1. Nb₅Sn (100) surface (space group Cmmm, orthorhombic), 4.6 Å film: HSE06 hybrid DFT (remark: doubtful: it includes the strain energy of another functional's geometry) γ_surf 2.06 J m⁻²
2. Sc₄Zr₅ (101) surface (space group I4/mmm, tetragonal), 8.1 Å film: r2SCAN+D3(BJ)+SOC (remark: doubtful: it includes the strain energy of another functional's geometry) γ_surf 1.80 J m⁻²
3. PbSnS₂ (101̄0) surface (space group P3̄m1, trigonal), 8.3 Å film: DFT (PBEsol) (remark: doubtful: the cells may differ in a second way, such as a distortion that only some of them made, so their differences needn't come from the stated change) γ_surf 0.42 J m⁻²
4. RbAgF₂ (112̄0) surface (space group R3̄m, rhombohedral), 12.3 Å film: DFT (PBEsol) γ_surf 0.13 J m⁻²
5. Ru₂Ni (001) surface (space group Cmcm, orthorhombic), 8.4 Å film: DFT (PBEsol) γ_surf 2.68 J m⁻²
6. Mg₂V₃O₈ (100) surface (space group C2/m, monoclinic), 14.6 Å film: DFT (PBEsol) γ_surf 1.15 J m⁻²
7. NiCu₄Al₅ (101) surface (space group P4/mmm, tetragonal), 11.6 Å film: HSE06 hybrid DFT (remark: doubtful: it includes the strain energy of another functional's geometry) γ_surf 1.37 J m⁻²
8. Ti₄SiC₂Sb (112̄0) surface (space group P6̄m2, hexagonal), 4.7 Å film: optPBE-vdW (remark: doubtful: it includes the strain energy of another functional's geometry) γ_surf 2.02 J m⁻²